1. rhombohedral perovskite lanthanum aluminum oxide, Hf-on-Al substitution complexed with a N-on-O substitution: hybrid DFT (HSE06) metastable trap level Et − Ev (3+/2+) 0.95 eV, metastable trap depth Ec − Et (3+/2+) 4.51 eV, metastable trap level Et − Ev (2+/+) 1.43 eV, metastable trap depth Ec − Et (2+/+) 4.03 eV, metastable trap level Et − Ev (+/0) 1.36 eV, metastable trap depth Ec − Et (+/0) 4.11 eV
2. monoclinic HfO2 (space group P21/c), Ba on Hf's site next to C on O's site: hybrid DFT (HSE06) metastable trap level Et − Ev (3+/2+) 1.65 eV, metastable trap depth Ec − Et (3+/2+) 4.07 eV, metastable trap level Et − Ev (+/0) 3.56 eV, metastable trap depth Ec − Et (+/0) 2.16 eV, metastable trap level Et − Ev (3-/4-) 4.21 eV, metastable trap depth Ec − Et (3-/4-) 1.51 eV